Simulation summary

ZrO2:(Y,H) in the polar Pca2₁ phase, 6.25% cation-site Y and 3.12% anion-site H, stress-free, one quasi-random Zr30Y2O62H2 cell; DFT (r2SCAN) (remark: not checked against measurements); Hill average of the bulk modulus, KH: 200 GPa; Hill shear modulus, GH: 101 GPa
the reaction Ir(CH2CHCHCH2)(Cp)* + O* → Ir(CH2CHCHCH)(Cp)* + OH* on Ir(100); harmonic transition-state theory on RPBE//rev-vdW-DF2 (remark: the path may rise further; a lower path, on which other bonds change too, may exist; only an estimate, as no saddle converged); log10 of the forward rate constant in s⁻¹ at 200 °C, per site at unit coverages: 7.8; log10 of the forward rate constant in s⁻¹ at 300 °C, per site at unit coverages: 8.6; log10 of the forward rate constant in s⁻¹ at 400 °C, per site at unit coverages: 9.1; log10 of the reverse reaction rate per site in s⁻¹ at unit coverages and 300 °C: -18.5
rock salt AlN with As on 2.08% of the anion sites, stress-free, Al48N47As cell; r2SCAN+rVV10; mean qB(Al): 2.54 e; mean qB(N): -2.54 e; mean qB(As): -2.45 e
an Al vacancy near the interface of pseudomorphic Al0.5Ga0.5N on GaN(0001), 6.0 Å into the Al0.5Ga0.5N from interface 2, the N face, (000-1), of GaN against Al0.5Ga0.5N, at a site bonded to 4 N; TASK (remark: one site in one model; the same calculation in HSE06 missed its lab check); effective correlation energy U for defect charge q = -1: 0.47 eV; effective correlation energy U for defect charge q = -2: 0.28 eV
gaseous SnI4, name: tin tetraiodide; binary-encounter-Bethe (BEB) theory on Hartree-Fock orbitals with an ωB97M-V threshold (remark: this method missed its lab check); maximum total electron-impact ionization cross section: 24.1 Å²
H-decorated V_O near the interface between Al2SiO5 and GaN(0001), 1.1 Å into the amorphous Al2SiO5 from interface 2, the N face, (000-1), of GaN against Al2SiO5; hybrid DFT (HSE06) (remark: one site in one model; a lower structure may be missing; the passivant doesn't stay bonded at the defect; includes a wider rearrangement of the stack; its depth differs with its charge; not checked against measurements); H binding energy (positive if bound) relative to interstitial H 2.8 Å into amorphous Al2SiO5, Fermi level at the VBM of GaN: -0.13 eV; binding energy of H relative to an interstitial H 2.8 Å into the amorphous Al2SiO5, EF at the GaN midgap (positive = bound): -0.13 eV
In(OH)2(H2O)-AsH2 + Cl2 reaction in water (In–As bond oxidation, cluster model of InAs), 3 further explicit waters, etchant at 1 mol/L, multistep oxidation; ωB97M-V/SMD//B3LYP-D4 (remark: this method missed its lab check; no saddle was found, so a constrained structure stands in for it; in ωB97M-V/SMD it lies below a neighboring minimum, so is no barrier from that side; includes the metal's uptake of water; the metal may hold too few waters); Gibbs energy of the first transition state relative to the separated reactants (In-Cl forms, As-Cl forms and Cl-Cl breaks, 25 °C): 0.4 kJ/mol
2Ga+1Al-backed N dangling-bond trap near Si3N4 on polar-face Al0.25Ga0.75N, 0.9 Å into the Al0.25Ga0.75N from interface 2, the N face, (000-1), of Al0.25Ga0.75N against Si3N4, total charge 0, reaction: N-H + H′2 → N-H′ + HH′; RPBE (remark: one path at one site in one model; not checked against measurements); relative energy of the initial configuration (zero: neutral passivated defect alone + gaseous H2): 0.51 eV; saddle-point energy measured from the neutral passivated site and a gas-phase H2 molecule at infinite separation: 2.56 eV; EFS relative to isolated neutral passivated site + H2(g): 0.51 eV
AlHBr* → AlH* + Br* step on Al-terminated D0₂₃-ZrAl3(110); harmonic transition-state theory on RPBE//rev-vdW-DF2; log10 of the forward rate constant in s⁻¹ at 200 °C: 10.6; log10 of the forward rate constant in s⁻¹ at 300 °C: 11.0; log10 of the forward rate constant in s⁻¹ at 400 °C: 11.3; log10 of the reverse reaction rate per site in s⁻¹ at unit coverages and 300 °C: 10.3
zinc blende polymorph of GaN with an anion-site As fraction of 2.08%, stress-free, Ga48N47As cell; DFT (PBEsol) (remark: not checked against measurements); lattice parameter a: 4.521 Å
magnesium oxide, complex of a Li dopant on a Mg site and a Sc dopant on a Mg site, charge 0, atom: Li with 6 O at 2.09 to 2.24 Å, part of the defect; HSE06 ΔSCF on r2SCAN geometries (remark: such values missed their lab check, which had only other elements); Li 1s BE shift referenced to the lithium-on-magnesium defect with charge -1: 0.44 eV
sixth transition state in the aqueous cleavage of the B-N bond of B(NH2)2-NHB(NH2)2 (a cluster model of boron nitride) by acid hydrolysis with H3O⁺, 3 further explicit waters, etchant at 1 mol/L, associative path; at this point: B-N breaks; B3LYP-D4/C-PCM; B–N_LG distance (LG: leaving group): 2.351 Å; absolute value of the imaginary frequency: 149 cm^-1
amorphous oxide of In and Zn in the atomic ratio 1:3, Zn atom (bonded to 3 O and 1 H; to 4 O without the defect; 1.90 Å from the defect) at an O vacancy holding one H (charge +1; as H on metal; the missing O was bonded to 4 Zn; nearest metals Zn at 1.9 Å, Zn at 2.0 Å, Zn at 2.0 Å, Zn at 3.0 Å and Zn at 3.5 Å); DFT (r2SCAN) (remark: such values missed their lab check; a learned potential made the glass); ⁶⁷Zn quadrupole coupling constant (C_Q): -17.2 MHz; η (EFG): 0.56
aminated monoclinic HfO2(001), with 3.8 bridging NH2 and 3.8 bridging OH per nm², O atom (bonded to O, and to Hf of the surface; accepting an H bond from N) of intact adsorbed O3, coverage 0.95 per nm²; HSE06 ΔSCF on r2SCAN+rVV10 geometries (remark: its lab check passed, but had no case like this; the surface is metastable, as it has a lower form; at best metastable, as a reacted form is lower; a bond of the surface opens); O 1s core-level binding energy (CLBE, from the surface's pre-adsorption vacuum level, aligned to one measured peak): 535.87 eV; O 1s chemical shift referenced to the substrate's own O 1s line: 1.17 eV
zircon (ZrSiO4), Mn at an interstitial site, in the lowest form on its migration path; DFT (PBEsol) (remark: the supercell may bias an open shell's anisotropy; not checked against measurements); lowest eigenvalue of the elastic dipole tensor in charge state +3, with the Fermi level at the VBM (positive for lattice expansion): 10.8 eV; middle principal elastic dipole moment at charge +3, Fermi level at VBM (sign convention: positive expands the crystal): 13.6 eV; P_max(q = +3, EF = E_VBM), largest eigenvalue of the elastic dipole tensor (positive = expansion): 19.0 eV
restructured bare β-Si3N4(0001) surface, recoil ejection of Si from the surface, kick along the outward normal to the Si atom, which has 3 Si-N bonds to the surface and lies 0.66 Å below the highest atom, 1.50 nm² cell at 0 K, one trajectory after a recoil of 17.81 eV, the departing fragment being the kicked atoms with any ligands that hung on them, less any that have broken away; r2SCAN molecular dynamics; greatest force pulling the departing fragment back: 5.72 eV/Å; fragment rise at F_max: 4.02 Å